First-principles data

Q: What does LAK on r²SCAN geometries give for a Zn atom (bonded to 3 O; to 4 O without the defect; 1.64 Å from the defect) at an O vacancy (charge 0; the missing O was bonded to 1 In, 1 Ga and 1 Zn; nearest metals Ga at 1.6 Å, Zn at 1.6 Å, In at 1.9 Å, Ga at 3.5 Å and Ga at 3.6 Å) in amorphous InGaZnO4 quenched at 3 K/ps (remark: such values missed their lab check; a learned potential made the glass)?
A: The C_Q (e²qQ/h) of ⁶⁷Zn is -10.6 MHz.

Task: estimate the binary-encounter-Bethe (BEB) theory on G0W0 levels//ωB97X-D3(BJ) result for gaseous LiCp (name: (cyclopentadienyl)lithium) (remark: this method missed its lab check).
Answer: peak total electron-impact ionisation cross-section 14.6 Å²

Task: estimate the DFT-r2SCAN result for the Be_Nb defect in NbAl3 (space group I4/mmm) (remark: not checked against measurements).
Answer: defect formation energy of dissolved Be, chemical potentials fixed by bulk Be and bulk Nb 3.92 eV

Task: estimate the DD-RSH-CAM result for the B_Mo defect in 3R-MoS2 (space group R3m) (remark: this method missed its lab check).
Answer: double acceptor level (-1/-2) below E_c 0.46 eV

Task: estimate the DFT-r2SCAN result for the H_i–H_i center in rhombohedral LaAlO3 (space group R-3c) (charge 0, Ci symmetry, local vibrational mode: the 2nd highest of 5, a hindered rotation of H2, far from harmonic).
Answer: modal KE fraction on the other defect H 0.51, mode kinetic energy fraction on one of the two defect H atoms 0.49 and vibration angle from the c-axis for the other defect H atom 54 degrees

Q: What does harmonic transition-state theory on r²SCAN+rVV10//rev-vdW-DF2 give for the reaction HCOOH* → HCO* + OH* on Ir(211) precovered with 1.6 hfac per nm² (1.82 nm² cell, hfac: hexafluoroacetylacetonate) (remark: the same calculation in rev-vdW-DF2 missed its lab check on clean surfaces' barriers; the barrier may be too high, as the path starts above the reactants' lowest state)?
A: The log10(k_1/s⁻¹), forward step, T = 200 °C is 2.1, the log10(k_1/s⁻¹), forward step, T = 300 °C is 3.8, the log10(k_1/s⁻¹), forward step, T = 400 °C is 5.0 and the common logarithm of the rate constant of the back reaction in s⁻¹ per site, at 300 °C and unit coverages is -1.5.

Q: What does optB86b-vdW on r²SCAN geometries give for V on Ni's site in Ni2Si (space group Pnma) (the lowest of the inequivalent sites, rich limits set by the pure elements or spontaneous vacancies, ignoring other compounds) (remark: not checked against measurements)?
A: The heat of solution of bulk vanadium at the Ni-rich limit is 0.65 eV and the heat of solution of bulk vanadium at the Si-rich limit is -0.16 eV.

Q: What does DFT-r2SCAN give for cubic SrTiO3 (Pm-3m) with Cl on 4.17% of the O sites (2.1×10²¹ cm⁻³) (periodic array of neutral dopants, at the undoped r2SCAN lattice, no spin-orbit coupling) (remark: not checked against measurements; forms that distort the whole host were lower)?
A: The E_F − E_C (rigid-band approximation, undoped host at the same electron concentration) is 0.220 eV and the electronic density of states at E_F from the undoped band structure, rigidly filled with the same number of conduction electrons is 1.6e+22 per eV per cm³.